First-principles data

Crystal  Space group  Functional  Transverse acoustic velocity v_T in polycrystalline form [km/s]  Elastic Debye temperature θ_D [K]
InAlBAs₃  Pmn2₁  DFT-PBEsol  2.968  356.5